Computed values

According to RPBE//rev-vdW-DF2, the reaction AlH2(N(CH3)2)* → AlH2* + N(CH3)2* on Al-terminated D023-ZrAl3(110) (remark: this method puts whole depositions too far uphill) has a reaction energy (each species adsorbed separately) of -0.01 eV. At the PBEsol ΔSCF on r2SCAN+rVV10 geometries level, a surface Hf atom (bonded to 6 O, and to Cl of the adsorbate; 1.3 Å below the adsorbate-free surface's top heavy atom) beside reacted GeCl4 (split into Cl3Ge (on O) and Cl (on Hf)) on am-HfO2 with a surface OH concentration of 6.7 per nm² (coverage 0.84 per nm²) (remark: its lab check passed, but had no case like this; one small patch, and a learned potential made the glass; its calibration, in a metal, may not carry over; other products may be lower; less sure for a transition metal in a compound) shows a core-level Hf 4f7/2 binding energy (from the vacuum level of the adsorbate-free surface, calibrated to one measured line) of 20.99 eV. According to r2SCAN+rVV10, the reaction O-Ti(C5H5)(NMe2)2* + NH3 → O-Ti(C5H5)(NH2)(NMe2)* + HNMe2 (co-reactant's ligand exchange; following O-H* + TiCp(NMe2)3 → O-Ti(C5H5)(NMe2)2* + HNMe2; the grafted Ti is bonded to one O of the surface) on α-cristobalite SiO2(101) with a single-silanol surface concentration of 4.9 × 10¹⁴ cm⁻² (1.63 nm² cell) (remark: not checked against measurements) has an adsorption energy before reaction (negative if bound) of -0.76 eV, a reaction energy (from the separated reactants to the separated products) of 0.23 eV, a reaction energy (from the separated reactants to the separated products, at the best site found) of -0.06 eV, a reaction energy (from the separated reactants to the adsorbed products, before desorption) of -0.12 eV and a desorption energy of the gaseous product of 0.35 eV. According to optB88-vdW//rev-vdW-DF2, the reaction RuH(PF3)2* → Ru(PF3)2* + H* on Al/Ru-terminated RuAl(110) (remark: this method puts whole depositions too far uphill; a pose with a barely broken bond is lower) has a reaction energy (each species adsorbed separately) of -0.30 eV. According to rev-vdW-DF2//r2SCAN+rVV10, the etch step (*Ge)SiBr3 → *GeBr + SiBr2(g) (SiBr2 leaving) on Ge(111), with one H on each top Ge atom (1.25 nm² cell) (remark: r2SCAN+rVV10 missed its lab check on desorption) has a reaction energy (to the separated products) of 1.77 eV and a desorption energy of the gaseous product of 0.53 eV. According to r2SCAN+rVV10 on r2SCAN geometries, the recoil ejection of AlF(OH) from the surface of reconstructed amorphous Al2O3 with OH, plus 0.9 HF per nm² (kick along the outward normal to the group AlF(OH) as a whole, which has 2 Al-O bonds to the surface and whose Al lies 2.05 Å below the highest atom, 1.11 nm² cell at 0 K) (remark: not checked against measurements; a learned potential made the glass) has a frozen-atom removal energy (to take neutral AlF(OH) far away with every atom frozen) of 8.81 eV. According to optB88-vdW//rev-vdW-DF2, the elementary step HI_ad → H_ad + I_ad on the Mo(110) surface in the presence of 2.9 coadsorbed (CH3)3CN per nm² (1.75 nm² cell) (remark: the same calculation in rev-vdW-DF2 missed its lab check on clean surfaces' barriers; any barrier to entering the layer is left out; the saddle is mainly another motion than the bond's breaking) has an energy of the transition state relative to the gas-phase reactant of -0.53 eV. According to transition-state theory on HSE06-D3(BJ)//r2SCAN+rVV10, the reaction SiH3* → SiH2* + H* (decomposition of an adsorbed fragment; the group's H moves to a surface Si atom that is three or more bonds from its site) at the two atoms of one dimer (Si-SiH3 and Si-H) on Si(001)-2×1 surface with a single subsurface Ge atom beneath the reactive site, otherwise clean (2.36 nm² cell) (remark: r2SCAN+rVV10 missed its lab check on barriers; a bare dimer is flat rather than buckled in some state; a spin crossing wasn't calculated; a structure isn't fully relaxed) has a log10 of the rate constant of crossing the barrier in s⁻¹ (400 °C) of 5.4, a log10 of the rate constant of crossing the barrier in s⁻¹ (600 °C) of 7.1, a log10 of the rate constant of crossing the barrier in s⁻¹ (800 °C) of 8.1 and a log10 of the rate constant of crossing the barrier in s⁻¹ (1000 °C) of 8.8. At the harmonic transition-state theory on rev-vdW-DF2 level, the reaction Ru(cymene)(chd)* → Ru(cyclo[CH2CHCHCHCHCH])(cymene)* + H* on Ru(0001) precovered with 5.0 O per nm² (1.59 nm² cell, chd: 1,3-cyclohexadiene, cymene: p-cymene) (remark: this method missed its lab check on clean surfaces' barriers; any barrier to entering the layer is left out; may be too fast, as any rise to the separated fragments isn't counted) shows a log10 of the reaction probability per collision from the gas (300 °C, if the layer doesn't block it) of 0.0. According to r2SCAN+rVV10, O3 adsorbed on fluorinated MgO(111), with 13.1 bridging F per nm² (coverage 1.09 per nm², intact) (remark: not checked against measurements) has an adsorption energy (negative if bound) of -0.18 eV. According to r2SCAN+rVV10, a surface O atom (bonded to 2 Zr, and to Ta of the adsorbate; 0.1 Å above the adsorbate-free surface's top heavy atom) beside reacted Ta(NtBu)(NEt2)3 (split into C12H29N3Ta (on O and Zr) and C4H10N (on Zr)) on bare, unpassivated (-111) surface of the monoclinic polymorph of ZrO2 (coverage 0.56 per nm²) (remark: other products may be lower) has a shortest bond length O-Zr of 2.17 Å, a longest bond length O-Zr of 2.31 Å and a bond length O-Ta (to the adsorbate) of 1.86 Å. According to DD-PBE0, interstitial H in amorphous In-W oxide (In:W = 14:1) (156-atom sample no. 4, Fermi level at the conduction band minimum, against ½H2) (remark: a learned potential made the glass; not checked against measurements) has a formation energy at the most stable site (charge +1) of -1.21 eV and a formation energy at the most stable site (charge -1, counting only the hydride at -1) of 0.57 eV. At the rev-vdW-DF2 level, Zn_3/Si(100)-p(2×2), clean, asymmetric dimers (lowest form found, unreacted with the surface) (remark: the same calculation in r2SCAN+rVV10 missed its lab check; may include a change of the surface itself) shows a binding energy per atom against isolated adatoms (positive if bound) of 0.01 eV, an energy to detach one atom as an isolated adatom of 0.01 eV, an energy per atom relative to the bulk metal of 0.02 eV and a binding energy per atom against free atoms (positive if bound) of 1.08 eV. According to DFT-HSE06, Ti on Al's site next to Zn on Al's site in wurtzite AlN (space group P63mc) (charge -1, spin 1/2, about Cs symmetry, nucleus: Al with 4 N at 1.84 to 1.90 Å, 3.12 Å from the atom with the most spin, mean of 2 alike) (remark: the isotropic part lacks core polarization) has an isotropic ²⁷Al hyperfine coupling a of 6.14 MHz and an axial ²⁷Al hyperfine coupling b (A∥ = a + 2b) of 0.87 MHz. At the rev-vdW-DF2 level, the reaction Ir(C2H4)2(acac)* + H* → Ir(C2H4)2* + Hacac* on Ir(211) precovered with 5.5 H per nm² (1.82 nm² cell, Hacac: acetylacetone (enol), acac: acetylacetonate) (remark: the barrier may be too low, as DFT didn't follow the whole path; DFT didn't follow the whole path) shows a Ir-O distance in the transition state (breaking bond) of 2.20 Å, a O-H distance in the transition state (forming bond) of 1.32 Å, a magnitude of the transition state's imaginary frequency (rigid slab) of 1282 cm-1, a net Bader charge on the adsorbate in the transition state of 0.15 e and a zero-point correction to the forward barrier of -0.09 eV. At the PBEsol on HSE06 geometries level, the (Si_Ga + O_As) complex in GaAs (charge -1, spin 1/2, about Cs symmetry, nucleus: As with 4 Ga at 2.43 to 2.55 Å, 2.55 Å from the atom with the most spin, mean of 2 alike) (remark: this charge is never the stable one; not a gapped ground state in this method) shows a quadrupole coupling eQVzz/h of ⁷⁵As of -23.0 MHz and a net spin on the atom (in its Voronoi cell) of 0.024 electrons. At the PBEsol ΔSCF on r2SCAN+rVV10 geometries level, a surface Ti atom (bonded to 4 O, and to O of the adsorbate; 1.6 Å below the adsorbate-free surface's top heavy atom) beside intact adsorbed butanal on TiO2(001) (anatase, hydroxylated, terminal OH at 4.7 nm⁻²) (coverage 0.78 per nm²) (remark: the real surface's full reconstruction is left out; at best metastable, as a reacted form is lower; a bond of the surface opens; less sure for a transition metal in a compound) shows a core-level Ti 2p3/2 binding-energy shift (relative to the substrate's own line) of -0.31 eV. According to DFT-HSE06, the (Ti_Si + S_C) complex in 4H-SiC (space group P63mc) (4H polytype, charge 0, spin 1, on the quasi-cubic site of C and the quasi-cubic site of Si, about C3v symmetry, nucleus: Ti with 4 C at 2.05 to 2.50 Å and 1 S at 2.31 Å, part of the defect and with the most spin) has a net spin on the atom (in its Voronoi cell) of 1.242 electrons, a net s spin on the atom (in its PAW sphere) of 0.010 electrons, a net p spin on the atom (in its PAW sphere) of 0.010 electrons and a net d spin on the atom (in its PAW sphere) of 1.110 electrons. According to DFT-r2SCAN, the (v_Ga + W_In) complex in InGaZnO4 (space group P2/m) (with its cations ordered, on the In site with 6 O neighbours at a mean 2.19 Å, net spin 2 μB at charge +2 and 1 μB at charge +1) (remark: one charge would lose its carrier to a band; from an extrapolated curve; such barriers missed their lab check, and real ones can be far lower) has a Marcus capture barrier (electron capture at charge +2) of 1.13 eV and a Marcus capture barrier (hole capture at charge +1) of 0.16 eV.